Simulation summary

[r2SCAN+rVV10] bare Mo(110) surface, inhibitor layer of (dimethylamino)trimethylsilane (bound by SiMe3(NMe2) → SiC5H14N* + ½ H2), lateral cell area 1.54 nm², 0.7 molecules per square nanometre: fraction of the surface covered by the molecules' van der Waals spheres = 0.28, diameter of the widest opening = 7.6 Å, mean height of the molecules' top atoms above the surface = 5.4 Å
[PBEsol ΔSCF on r2SCAN+rVV10 geometries] gaseous tetrakis(diethylamido)hafnium (Hf(NEt2)4), Hf atom (bonded to 4 N), isolated molecule (remark: its lab check passed, but lacked some of these elements; less sure for a transition metal in a compound): core-level Hf 4f7/2 binding-energy shift (relative to Hf bonded to 4 Cl in gaseous HfCl4) = -4.11 eV
[HSE06 ΔSCF on r2SCAN geometries] silicon, nitrogen–nickel defect pair (N_Si–Niᵢ), charge +1, atom: N with 3 Si at 1.88 to 1.93 Å and 1 Ni at 1.93 Å, part of the defect (remark: such values missed their lab check; one k-point can split like atoms by about 0.3 eV): core-level N 1s binding-energy shift (relative to N on Si's site at charge -1) = 1.58 eV
[rev-vdW-DF2] Ta(CH₃)Cl₂ on the Si-terminated (101̄2) surface of TaSi₂ (remark: the surface itself rearranges): net Bader charge on the adsorbate = -0.17 e, work function change on adsorption (one adsorbate per 1.53 nm²) = 0.07 eV, highest harmonic wavenumber of the adsorbate = 3016 cm-1